Simulation summary

1. La6Sn2Si (Amm2), (011) surface, ending in La over Sn: DFT-r2SCAN E_vac − E_F 3.0 eV
2. C2H6Ag2N12 (#15): r2SCAN+rVV10 computed direct gap E_g^dir 0.97 eV
3. PrIrP (001) surface (#109), half a layer of Pr termination above Ir: DFT-r2SCAN E_vac − E_F 2.3 eV
4. Yb3Pd2Ga9 (011) surface (#71), half a layer of Ga termination above YbGa: DFT-r2SCAN E_vac − E_F 3.8 eV
5. zinc-blende indium phosphide, missing indium atom: DFT-HSE06 (remark: v_In(0) can rearrange into a lower defect; the host may rearrange around v_In(0); v_In can rearrange into a lower defect) acceptor ionization energy (0/-) 0.62 eV, acceptor level (0/-) below E_c 0.73 eV
6. La3CuGeS7 (#173), missing germanium atom, under the most favorable growth conditions for the defect: r2SCAN with HSE06 band edges formation energy in the +2 charge state with the Fermi level at the valence band maximum 0.21 eV, formation energy in the 0 charge state with the Fermi level at the valence band maximum 2.17 eV, formation energy in the -1 charge state with the Fermi level at the valence band maximum 3.94 eV, formation energy in the -2 charge state with the Fermi level at the valence band maximum 4.82 eV, formation energy in the -4 charge state with the Fermi level at the valence band maximum 8.35 eV
7. sodium arsenide (#194), interstitial sodium: DFT-HSE06 donor level (+/0) above E_v 0.74 eV, donor ionization energy (+/0) 0.00 eV
8. Sr3MoO6 (11-20) surface (#148), SrO (out of SrO2) termination above SrO2, 2 O, 2 Mo, 2 O, SrO2, SrO2 and 2 Sr, from the bulk band edges: DFT-r2SCAN ionization potential (IP) 5.0 eV
9. Ag2BeGeS4 (#82), fluorine incorporated on the sulfur sublattice, under the most favorable growth conditions for the defect: r2SCAN with HSE06 band edges ΔH_f (E_F = E_VBM + E_g/2) 1.78 eV
10. chalcopyrite copper indium sulfide (110) surface, S termination above CuIn: DFT-r2SCAN surface energy 0.5 J m⁻²
11. hafnium oxide (#29), aluminum-scandium pair (Al_Hf–Sc_Hf): PBE0 (remark: the host may rearrange around Al_Hf–Sc_Hf(0)) pairing energy (> 0 is attractive) for (Al_Hf-Sc_Hf)^{0} from Al_Hf^{0} + Sc_Hf^{0} 1.30 eV
12. ScInTe3 (Cmc21), In on Te's site, site 4a at 0 0.06 0.75: r2SCAN+rVV10 with HSE06 band edges (remark: further charges may be stable) spectral width of the emission at T = 300 K (h⁺ capture, initial q = -1) 0.27 eV
13. Cu2CdGeSe4 (Pmn21), Co on Cu's site: r2SCAN with HSE06 band edges donor level (+/0) above E_v 0.75 eV, donor ionization energy (+/0) 0.19 eV
14. YHf2N3 (#164): DFT-r2SCAN computed SOC-corrected band gap 0.00 eV
15. PbCl2-type barium bromide chloride (100) surface (#62), Cl termination above Br: r2SCAN+rVV10 outward relaxation of surface Cl atoms relative to the slab center -0.28 Å
16. Ti3Sb (Pm-3n), dilute P solute: DFT-r2SCAN (remark: it replaces Sb) dissolution enthalpy under solute-saturated conditions 1.63 eV, misfit volume ΔV -11.3 Å³ per solute atom